First-principles data

Crystal, System, Theory, Remark, Thermochemical threshold at 0 K [eV]
the gas-phase dissociative ionization e⁻ + IrCp(CO)(py) → IrCp(py)⁺ (rearranged) + CO + 2 e⁻, py: pyridine, ωB97M-V//ωB97X-D3(BJ), not checked against measurements; far from the other functionals, 7.71